Task: estimate the optB88-vdW//rev-vdW-DF2 result for CH3 adsorbed on Ir(111) precovered with 3.9 CO per nm² (1.03 nm² cell) (remark: the same calculation in rev-vdW-DF2 missed its lab check on clean surfaces).
Answer: adsorption energy (negative if bound) -2.00 eV and change in adsorption energy from the clean surface (positive if weaker) 0.19 eV

Q: What does ωB97M-V//ωB97X-D3(BJ) give for the gas-phase dissociative ionization e⁻ + ScCl2(NMe2) → ScCl2⁺ + NMe2 + 2 e⁻ (remark: not checked against measurements)?
A: The thermochemical threshold energy at 0 K is 10.99 eV.

Task: estimate the r2SCAN result for a freestanding [100]-oriented nanowire, 0.79 nm in diameter, of RhSi (space group Pnma) (modeled as a periodic Rh10Si10 cell of 20 atoms) (remark: not checked against measurements; partly reconstructed from the ideal cut).
Answer: excess energy over the bulk crystal (0 K) 0.903 eV/atom and excess energy per nominal surface area (0 K) 2.10 J/m²

Task: estimate the RPBE result for threefold-coordinated Si atom bonded to two Si and one O, close to the HfSiO4/Si(001) interface (0.7 Å into the Si from interface 1, the upper (001) face of Si against HfSiO4, total charge 0, reaction: Si• + H2O → Si-OH + H) (remark: one path at one site in one model; the start was held apart, and is no minimum; the released atom ends up bonded, not free; the path dips below its start; not checked against measurements).
Answer: reaction energy (final less initial state) -0.44 eV

Q: What does rev-vdW-DF2 give for N2H4 adsorbed on bare Cu(100) (coverage 0.99 per nm², intact) (remark: the same calculation in r2SCAN+rVV10 missed its lab check)?
A: The adsorption energy (negative if bound) is -1.02 eV.

Task: estimate the rev-vdW-DF2 result for CH3CH(CH3)NH* → CH3CH(CH3)N* + H* on Co/Si-terminated CoSi2(110) (remark: this method missed its lab check).
Answer: activation barrier from the adsorbed reactant 1.10 eV

Task: estimate the r2SCAN result for nickel on the tin site (Ni_{Sn}) in tetragonal rutile SnO2 (most stable geometry for each charge state) (remark: the spin is unsure; the supercell may bias an open shell's anisotropy; not checked against measurements).
Answer: slope of the formation energy with tensile biaxial strain in the (001) plane (charge -1, Fermi level at the valence band top) 55 meV/% and slope of the formation energy with tensile strain under uniaxial stress along [100] (charge -1, Fermi level at the valence band top) 11 meV/%

Task: estimate the r2SCAN on HSE06 geometries result for the strontium–tungsten complex (Sr_{Hf}–W_{Hf}) in monoclinic HfO2 (charge -2, spin 1, about C1 symmetry, nucleus: Hf with 7 O at 2.04 to 2.24 Å, 3.39 Å from the atom with the most spin).
Answer: net spin on the atom (in its Voronoi cell) 0.008 electrons

Task: estimate the PBEsol on HSE06 geometries result for the fluorine–vacancy complex (F_{O}–Vac_{O}) in cubic Y2O3 (space group Ia-3) (charge 0, spin 1/2, about C1 symmetry, nucleus: O with 4 Y at 2.21 to 2.29 Å, 4.4 Å from the atom with the most spin).
Answer: isotropic ¹⁷O hyperfine coupling a -6.27 MHz, axial ¹⁷O hyperfine coupling b (A∥ = a + 2b) -2.43 MHz and net spin on the atom (in its Voronoi cell) 0.046 electrons

Q: What does r2SCAN give for In-site-doped InP (F-43m) with 6.1×10²⁰ Mn atoms per cm³ (3.12% of that sublattice) (periodic neutral doping, host r2SCAN-rVV10 lattice, site symmetry -43m, without spin-orbit coupling) (remark: not checked against measurements; one dopant per cell can't show mixed charge states)?
A: The number of free holes per dopant is 1.

Task: estimate the PBEsol on HSE06 geometries result for Mn on Si's site in zinc-blende SiGe (space group F-43m) (an ordered alloy, charge +1, spin 1, about Td symmetry, nucleus: Si with 4 Ge at 2.40 Å, 7.86 Å from the atom with the most spin, mean of 12 alike) (remark: may be spin-contaminated; the isotropic part lacks core polarization).
Answer: isotropic ²⁹Si hyperfine coupling a 0.59 MHz and axial ²⁹Si hyperfine coupling b (A∥ = a + 2b) 0.58 MHz

Task: estimate the CCSD(T)//ωB97X-D3(BJ) result for the homogeneous gas-phase protolytic reaction between NbH2Cl3 and H2 producing NbH3Cl2 and HCl (remark: the same calculation in ωB97M-V missed its lab check on transition metals' reaction enthalpies).
Answer: reaction enthalpy at 298 K 115.1 kJ/mol

Q: What does r2SCAN+rVV10//rev-vdW-DF2 give for the reaction AlCl* + H* → Al* + HCl* on Al/Cu-terminated η2-CuAl(001) (axes b < c < a) (remark: the same calculation in rev-vdW-DF2 missed its lab check)?
A: The activation barrier from the separately adsorbed reactants is 1.86 eV.

Task: estimate the r2SCAN+rVV10//rev-vdW-DF2 result for NiI2 adsorbate on Ni2Al3(10-11), Al-terminated (remark: the same calculation in rev-vdW-DF2 missed its lab check).
Answer: adsorption energy (negative if bound) -5.52 eV and formation energy (against Ni(s), HI(g) and H2(g)) -4.94 eV

Q: What does rev-vdW-DF2 give for one substitutional Si at a first-layer N site on TiN(100) (silicon relaxes away from the ideal site) (remark: this method missed its lab check on pure metals; reference state: run without spin, though it may be magnetic)?
A: The segregation energy (from the like site 4.3 Å deep, negative if this site is favored) is -4.22 eV.

Task: estimate the r2SCAN result for an O atom (bonded to 2 Ga and 1 Zn at 1.87 to 1.94 Å) in a-Ga-Zn-O (cation ratio Ga:Zn = 2:1) (defect-free quenched configuration #4) (remark: such values missed their lab check; a learned potential made the glass).
Answer: quadrupole coupling C_Q of ¹⁷O 5.31 MHz and field-gradient asymmetry η 0.26